Computed values

- gaseous IrCl3, 10 Pa in N₂ diluent (100 Pa): r²SCAN-D4//PBE0-D3(BJ) (remark: not checked against measurements; an entropy counts only the lowest spin's states; a ground state's spin is unsure) log10 of the equilibrium monomer fraction at 100 °C, per formula unit -9.1, log10 of the equilibrium monomer fraction at 200 °C, per formula unit -5.6, log10 of the equilibrium monomer fraction at 300 °C, per formula unit -3.3, log10 of the equilibrium monomer fraction at 400 °C, per formula unit -1.8